compound; symmetry; case; theory; calculated direct gap Eg,dir [eV]; experiment
CaAl2ZrO6; R32; -; HSE06; 5.202; -
antifluorite Li2Se; Fm-3m; +1.5% biaxial strain in the (110) plane; HSE06; 4.133; -
CuAu-ordered Ga2PAs; P-4m2, #115; +1.6% biaxial strain in the (001) plane; GGA-PBE; 0.600; GaP0.5As0.5 (alloy, F-43m): smallest direct gap 2.04 eV (polycrystal, 1e+17 carriers per cm³, 300 K, electroreflectance)
CdPtF6; R-3m, #166; -; HSE06@PBE; 4.540; -
RbAu2Br3; Cmcm, #63; on the lattice of CsAu2Br3; HSE06@PBE; 2.372; -
AlGaN2; P3m1, #156; -0.5% uniaxial strain along [1-100]; TASK; 4.001; -
Ge2SeTe; Pmn21, #31; +1.12% shear strain between [001] and [010]; GW (G0W0 from PBEsol); 0.877; -
Mo2S3Se; P-3m1; +3% biaxial strain in the (0001) plane; LDA; 1.265; -
SnPbSTe; R3m, #160; at 1.5 GPa; SCAN; 0.202; -
Li2ZrWO6; R3; -; HSE06@PBE; 5.085; -
In4Se3S; P3m1, #156; +2.4% biaxial strain in the (0001) plane, other dimensions held; PBE0@PBE; 0.827; -
NbVO5; Cm, #8; -2.4% biaxial strain in the (001) plane; HSE06+D3(BJ)-ATM; 3.687; -